Calculated properties

Calculations on Lu5In [P4/mmm, No. 123] with SevenNet-0 (machine-learned potential) yield a frequency of the lowest Γ-point optical mode (negative values denote imaginary frequencies) of 26.52 1/cm.

Calculations on Y2BiSbTe6 [Pm, No. 6] with r²SCAN (remark: doubtful) yield a direction-averaged optical dielectric constant of 14.81 and a mean long-wavelength refractive index of 3.848.

Calculations on ScNi2Pb [Fm-3m] with RPA@PBEsol (remark: doubtful: it includes the strain energy of another functional's geometry) yield a heat of formation of -0.34 eV atom⁻¹.

With r²SCAN, we obtain for MgHgS2 [R-3m, No. 166] (remark: without LO-TO splitting) a highest Γ-point phonon frequency of 389 1/cm.

With GGA-PBEsol, we obtain for Ba2Y2LiAg3 [I4mm, No. 107] (-1.5% uniaxial strain along [001], other dimensions held) an electronic DOS in a window of about ±0.2 eV centered on the Fermi energy of 0.869 states/eV per atom, a total energy per atom referenced to zero strain of 1.067 meV/atom and a uniaxial tensile stress (negative in compression) of -0.876 GPa.

With PET-MAD-S 1.6+D3(BJ) (machine-learned potential), we obtain for GaAlAs2 [Pmc21] a heat of formation of -0.51 eV atom⁻¹.

With HSE03, we obtain for Zr3CdC [Pm-3m, No. 221] (on the lattice of Zr3InC) an electronic DOS in a window of about ±0.2 eV centered on the Fermi energy of 0.449 states/eV per atom.

With GGA-PBEsol, we obtain for CuCdGaS3 [Cm] (+3% biaxial strain in the (001) plane, other dimensions held) a frequency of the lowest Γ-point optical mode (negative values denote imaginary frequencies) of 62.47 1/cm.